RbK3Au2Sb2 [Pm], neutral Sb vacancy (10-fold site), 32-atom cell
functional: r²SCAN
remark: doubtful: the moment doesn't fit the electron count, so bands are partly filled on this k-mesh
M_tot per cell: 0.750 μ_B
largest on-site spin moment: 0.029 μ_B

rubidium lithium yttrium chloride RbLi2YCl6 [R-3], (11-20) face, 9.7-Å-thick slab
functional: PBEsol
ionisation energy: 7.22 eV

scandium iron aluminum silicide Sc2FeAl4Si2 [I4/mmm], neutral V_Al, 36 atoms/cell
functional: HSE06
density of states within about 0.4 eV of the Fermi energy: 0.324 states/eV per atom

delta-Pd2Al3 [P-3m1], (10-10) surface, 14.6 Å film
functional: HSE06
density of states within about 0.2 eV of the Fermi energy: 0.232 states/eV per atom

InGaAl3As5 [Cm], neutral Cu interstitial, 30-atom cell, from the pure elements
functional: SG4
remark: doubtful: it includes the strain energy of another functional's geometry
formation enthalpy: 1.62 eV

NaCl-type neptunium monoselenide, (110) face, 10.1-Å-thick slab
functional: LDA+SOC
work function Φ: 3.12 eV

Sr2ScO3F [P4/nmm]
functional: SevenNet-0 (machine-learned potential)
average volume per atom: 15.5 A^3/atom

Zr-Rh-Au compound ZrRhAu [I4mm], Cu_Rh, substitution level 1/9
functional: PBEsol
density of states within about 0.4 eV of the Fermi energy: 0.527 states/eV per atom

tungsten indium oxide WInO4 [P21/c], (001) face, 10.6-Å-thick slab
functional: PBEsol
electron affinity (EA): 4.95 eV

Sc-Zr-Al compound Sc2ZrAl5 [I4/mmm]
functional: PBEsol
K0: 94 GPa

Mn-Fe-Ni compound MnFe4Ni5 [P4/m]
functional: r2SCAN+rVV10
remark: doubtful: it includes the strain energy of another functional's geometry
enthalpy of formation: -0.12 eV per atom

Ca2Pd4CuAs3 [P-4m2], neutral Ca-on-Pd antisite (site 2 of 3), 30-atom cell
functional: r²SCAN
average nearest-neighbor outward relaxation at the defect site: 0.219 Å
largest displacement of a host atom: 0.317 Å

titanium manganese gallium carbide TiMnGaC [P-6m2], Si_C, substitution level 1/8
functional: r2SCAN+rVV10
density of states within about 0.4 eV of the Fermi energy: 0.497 states/eV per atom
spin polarization near the Fermi level: 6.68 %
M_tot per cell: 17.42 μ_B
largest on-site spin moment: 2.983 μ_B

MnP-type platinum monosilicide
functional: r2SCAN+SOC
density of states within about 0.4 eV of the Fermi energy: 0.231 states/eV per atom

Ru-Ir compound RuIr3 [P4/mmm]
functional: mBEEF
density of states within about 0.2 eV of the Fermi energy: 0.890 states/eV per atom
mean magnitude of the group velocity on the Fermi surface: 6.479 10⁵ m/s

barium magnesium aluminum silicide BaMgAl2Si [Imm2]
functional: PBEsol
density of states within about 0.4 eV of the Fermi energy: 0.352 states/eV per atom

Ta2NbSiC4 [P3m1]
functional: HISS
density of states within about 0.4 eV of the Fermi energy: 0.318 states/eV per atom

Co [Fm-3m], W substituting for Co, 1 in 27
functional: vdW-DF-cx
remark: doubtful: it includes the strain energy of another functional's geometry
ΔE_sub: 0.52 eV

Sc-Pt-Al compound ScPt3Al2 [P63/mmc]
functional: PBEsol
average volume per atom: 15.7 A^3/atom

tantalum aluminum silicide Ta5AlSi2 [I4/mcm]
functional: PBEsol
K0: 215 GPa

titanium vanadium silicide TiV2Si6 [C222], (001) face, 19.1-Å-thick slab
functional: r2SCAN+D3(BJ)-ATM
surface energy γ: 2.62 J/m^2

Y4ScP5 [I4/m], neutral Li interstitial, 30-atom cell, from the pure elements
functional: r²SCAN
formation enthalpy: 0.39 eV

V-Ni compound VNi3 [Pmmn], (100) face, 6.1-Å-thick slab
functional: HSE12s
density of states within about 0.2 eV of the Fermi energy: 0.337 states/eV per atom

Ag-Al compound Ag4Al [I4/m], (101) face, 10.2-Å-thick slab
functional: HSE06
remark: doubtful: it includes the strain energy of another functional's geometry
surface energy γ: 1.02 J/m^2